Task: estimate the WC result for ZnCd₂NAs in P2₁/m.
Answer: density of states within about 0.4 eV of the Fermi level 0.175 states/eV per atom